First-principles data

Sn3Pb3C4Ge2 (Cm)
functional: DFT-LDA
density of states within about 0.4 eV of the Fermi energy: 0.099 states/eV per atom
enthalpy of mixing ΔH_mix from the Imm2 end members Pb3C2Ge and Sn3C2Ge: 1.905 meV/atom

La3LuAu4O4 (I4mm)
functional: GGA-PBEsol
lowest q = 0 optical phonon frequency ν_opt (minus sign if imaginary): 13.81 cm-1

lithium calcium zinc fluoride LiCaZnF6 (P312)
functional: HSE
remark: doubtful: the run may have ended in a false, metastable or unconverged electronic or spin state
lowest q = 0 optical phonon frequency ν_opt (minus sign if imaginary): -382.5 cm-1

intermetallic BaIn2 (P6/mmm)
functional: r²SCAN
density of states within about 0.2 eV of the Fermi energy: 0.580 states/eV per atom
average Fermi velocity: 4.146 10⁵ m/s
Hill-averaged shear modulus GH: 21.45 GPa
aggregate Young's modulus Y (VRH): 52.73 GPa
C11: 76.06 GPa
C12: 23.94 GPa